Simulation summary

- Pt5PdGe2Si (space group Amm2, No. 38): PET-OMAD-S (machine-learned potential) formation energy from the elements -0.54 eV atom⁻¹
- PdNi2Sn4 (space group C2/m): HSE06 (remark: doubtful: it includes the strain energy of another functional's geometry) formation energy from the elements -0.36 eV atom⁻¹
- InGa2N2As (space group P3m1), neutral N vacancy (next to 4 Ga), 48-atom cell: r2SCAN (remark: doubtful) total magnetization of the cell 0.042 μ_B, largest single-site spin moment (m_max) 0.003 μ_B
- Cd2Zn4S3Se3 (space group Pm, No. 6), substitutional Hg impurity at the Zn site (Hg_Zn) (site 1 of 4), 1 of 8 replaced: r2SCAN+D3(BJ) substitution energy 1.37 eV
- ordered Sc0.6Al0.4N (space group R-3m, No. 166), substitutional S impurity at the N site (S_N) (site 3 of 3), 1 of 20 replaced: LDA (remark: doubtful: it includes the strain energy of another functional's geometry) substitution energy 2.25 eV
- Pb4Sn4Se2TeS5 (space group Pm, No. 6): PBEsol crystal density 6.918 g/cc, avg. NN distance rNN 2.889 Å, lattice constant a 7.266 Å, unit cell dimension b 4.203 Å, cell length c 13.95 Å, conventional unit cell angle β 99.71 degrees
- LaCuGa (space group P31m, No. 157), neutral H at an interstitial site (H_i), 27-atom cell, chemical potentials of the pure elements: r2SCAN+SOC (remark: doubtful: it includes the strain energy of another functional's geometry) defect formation energy -0.48 eV
- Sc4AgCu (space group P4/mmm, No. 123): r2SCAN degree of spin polarisation around EF 9.64 %, largest single-site spin moment (m_max) 0.483 μ_B
- KLaSn2O6 (space group P4/mmm): PBEsol mean atomic volume 13.4 A^3/atom
- Li2UN2 (space group P-3m1, No. 164), neutral U monovacancy (V_U), periodic cell with 30 atoms: SCAN+rVV10 density of electronic states g(E) within roughly 0.4 eV on either side of the Fermi level 0.562 states/eV per atom, degree of spin polarisation around EF 84.01 %, total magnetization of the cell 6 μ_B, largest single-site spin moment (m_max) 1.851 μ_B
- Hf2Mo3Si4 (space group P21/c, No. 14): PET-OMat-S (machine-learned potential) formation energy from the elements -0.65 eV atom⁻¹
- Tl2HfBr2I4 (space group C2/m): HSE06 mean atomic volume 40.4 A^3/atom
- Cd3Hg3S4Te2 (space group P3m1, No. 156), substitutional I impurity at the Te site (I_Te) (site 1 of 2), 1 of 6 replaced: LDA (remark: doubtful: it includes the strain energy of another functional's geometry) substitution energy -0.32 eV
- Rb2HgGeSe4, (001)-oriented film, slab thickness of about 14 Å, surface indexed in the ordered cell: LDA theoretical E_gap 0.00 eV
- Co2PtNi2Al3 (space group Cmmm, No. 65), neutral Al monovacancy (V_Al) (14-fold site), periodic cell with 32 atoms: HISS density of electronic states g(E) within roughly 0.4 eV on either side of the Fermi level 0.315 states/eV per atom
- NbS (space group P3m1), In substituting for Nb, 1 in 18: HSEsol density of electronic states g(E) within roughly 0.4 eV on either side of the Fermi level 0.503 states/eV per atom